DFT results

strontium aluminum tantalate (Sr₂AlTaO₆) in P4/mmm, No. 123 was studied in PBEsol, where its a-axis lattice constant equals 3.921 Å, its cell parameter along the c axis equals 7.792 Å, its crystal density equals 6.641 g cm⁻³ and its average nearest-neighbor distance equals 2.078 Å.
InBNSb in R3m, No. 160 (ε_[112̄0] = +1.5%, uniaxial) was studied in PBEsol, where its a-axis lattice constant equals 3.616 Å, its cell parameter along the c axis equals 18.06 Å, its crystal density equals 6.302 g cm⁻³, its average nearest-neighbor distance equals 1.886 Å, its shortest N–X distance (X in the first shell) equals 1.514 Å and its first-shell N bond distance (max.) equals 1.514 Å.